Simulation summary

homogeneous gas reaction PtCl₂(CO)₂ + SiH₃ → PtCl(CO)₂ + SiH₃Cl (abstraction route) by PBE0-D3(BJ)//ωB97X-D3(BJ) (remark: the same calculation in ωB97M-V missed its lab check on activation energies; strong spin-orbit coupling is left out) => enthalpy of activation at 298 K (doublet pathway, from separated reactants) -54.6 kJ/mol
atomic Cl coadsorbed with a pre-existing Si adlayer (14.5 atoms nm⁻²) on Si-terminated tetragonal WSi₂(112), in-plane cell area 1.24 nm² by rev-vdW-DF2 (remark: this method missed its lab check on clean surfaces; the surface itself rearranges; the search may have missed a lower arrangement of the layer) => E_ads (negative if bound) -3.84 eV, adsorption energy relative to that on the clean surface (positive = destabilized) -0.02 eV
gas-phase reaction Rh(EtCp)(CO)2 → Rh(EtCp)(CO) + CO by a collision-limit estimate on PBE0-D3(BJ) (remark: not checked against measurements; a ground state's spin is unsure) => common logarithm of an upper bound on the high-pressure-limit rate constant in s⁻¹ at 200 °C -7.9, common logarithm of an upper bound on the high-pressure-limit rate constant in s⁻¹ at 300 °C -3.3, common logarithm of an upper bound on the high-pressure-limit rate constant in s⁻¹ at 400 °C -0.1
Ru(Me-amd)(CO)2 adsorbed on Ru/Si-terminated CsCl-type RuSi(110), Me-amd: N,N'-dimethylacetamidinate by rev-vdW-DF2 (remark: this method missed its lab check) => ΔE_f (vs. Ru(s), CH₄(g), NH₃(g), H₂O(g), H₂(g)) 6.09 eV
Mn at the Σ7 (0001) twist grain boundary in hcp Ru, one solute atom per 1.33 nm² by r2SCAN (remark: this method missed its lab check) => E_seg at the most favorable segregation site, relative to a substitutional site in bulk Ru (negative if bound) -0.33 eV
rutile (titanium dioxide), tungsten on the titanium site (W_{Ti}) by DD-RSH-CAM => ZPL position for hole capture by a center of charge +1 3.21 eV, E_rel (h⁺ capture at q = +1) 1.16 eV, mean phonon energy E_ph for capture of a hole by the +1 charge state 82 meV, lower bound to the Huang-Rhys S factor for hole capture at a centre in charge state +1 14.1, classical barrier for nonradiative hole capture in charge state +1 0.90 eV, E_em (radiative h⁺ capture, initial charge +1) 2.04 eV
amorphous HfO2 with 6.7 OH per nm², reaction O-H* + Hf(MeCp)2Me(OMe) → O-Hf(MeCp)2(OMe)* + CH4 (Hf(MeCp)2Me(OMe) = methoxo(methyl)bis(methylcyclopentadienyl)hafnium), 1.19 nm² cell by r2SCAN+rVV10 (remark: not checked against measurements; one patch of a glass that a learned potential made) => reaction energy to the adsorbed products, relative to the separated reactants -2.82 eV, E(separated products) − E(separated reactants) -2.50 eV, desorption energy of the gaseous by-product 0.32 eV
diamond cubic silicon, molybdenum interstitial (Moᵢ), charge +1, spin 1/2, about C3v symmetry, nucleus: Si with 4 Si at 2.35 to 2.36 Å, 4.5 Å from the atom with the most spin, mean of 6 alike by DD-PBE0 on HSE06 geometries (remark: sensitive to the k-mesh; the isotropic part lacks core polarization) => Si-29 contact hyperfine constant 3.39 MHz, A_dip(²⁹Si) (A∥ = A_iso + 2A_dip) 0.33 MHz
bare Pt(111) surface, reaction Ru(tmm)(CO)3 → Ru(tmm)(CO)2* + CO* (Ru(tmm)(CO)3 = tricarbonyl(trimethylenemethane)ruthenium) at a full inhibitor layer of (dimethylamino)trimethylsilane (bound by SiMe3(NMe2) → SiC5H14N* + ½ H2; 1.8 per nm²), A = 1.67 nm² per cell by r2SCAN+rVV10 (remark: the inhibitors move aside, over an unknown barrier) => partial charge of the reacting Ru atom at the transition state from Bader analysis 0.67 e, partial charge of the reacting C atom at the transition state from Bader analysis 0.99 e
amorphous multicomponent oxide with In, Ga and Zn cations in a mole ratio of 1:4:1, Zn atom (neighbours O at 1.91, 1.98, 1.99 and 2.00 Å; nearest metal In at 2.99 Å; 2.2 Å from the defect) at an O vacancy (charge +1; the missing O was bonded to 2 Ga and 1 Zn; nearest metals Ga at 1.8 Å, Ga at 1.9 Å, Zn at 2.2 Å, Zn at 3.6 Å and Zn at 3.7 Å) by HSE06 on r2SCAN geometries (remark: a learned potential made the glass; this form is never the stable one in HSE06) => spin-up minus spin-down s-electron count in the atomic PAW sphere -0.001 electrons, p-electron spin moment of the atom within its PAW sphere 0.000 electrons, spin-up minus spin-down d occupation in the atom's PAW sphere 0.006 electrons
CFBr₂ + Cl channel of gas-phase CFClBr₂ dissociation by CCSD(T)//ωB97X-D3(BJ) (remark: not checked against measurements) => bond dissociation energy (BDE) at 0 K 3.16 eV
InGaZnO₄ with an amorphous structure, O atom (bonded to 2 In and 1 Ga; 2.82 Å from the defect) at interstitial H (charge -1; as H on metal; nearest metals Ga at 1.9 Å, In at 1.9 Å, Ga at 3.2 Å, Ga at 3.2 Å and Ga at 3.4 Å) by r2SCAN (remark: not checked against measurements; a learned potential made the glass; usually not the lowest form at this charge; includes a lasting rearrangement of the glass; without the cell's charged background, about 0.2 eV higher per unit of positive charge; with the core hole its sign may differ) => initial-state O 1s core-level binding energy shift relative to the O average in the defect-free film -0.49 eV, change in the atom's initial-state O 1s binding energy on introducing the defect -0.14 eV
wurtzite-structure AlN containing 4.17 at.% zinc and 4.17 at.% tin relative to total cations, fully relaxed, single Al₄₄Zn₂Sn₂N₄₈ SQS by r2SCAN+rVV10 => cell volume per cation 21.20 Å^3, axial ratio c/a 1.605, average internal structural parameter u 0.3812
gallium arsenide in F4̄3m, #216, Mg_Ga at the (111) CTB, rotation twin, q = -1 by HSE06 on r2SCAN geometries (VASP) (remark: not checked against measurements; uncertain by about 0.005 eV from the potential step across the fault) => dopant segregation energy at the site closest to the fault plane, taken from the side of the polar fault with the lower dopant energy, negative values meaning segregation is favored -0.023 eV
the aqueous cleavage of the Si-N bond of Si(OH)3-NHBH2 (a cluster model of SiBN) by F⁻, 3 further explicit waters, etchant at 1 mol/L, associative path by ωB97M-V/C-PCM//B3LYP-D4 (remark: this method missed its lab check; ωB97M-V's Si-N barriers are far below those from measured etch rates) => Gibbs free energy of activation ΔG‡ at 25 °C for the greatest climb from the reactants or any previously reached minimum 84.2 kJ/mol, log10(k_Eyring/s⁻¹) per bond at 25 °C with 1 mol/L etchant -2.0
wurtzite AlN containing 8.33 at.% yttrium relative to total cations, (0001) film, -1% biaxial strain, one Al₄₄Y₄N₄₈ SQS by LDA (remark: not checked against measurements) => longitudinal wave velocity along the c axis at constant electric displacement 10.08 km s⁻¹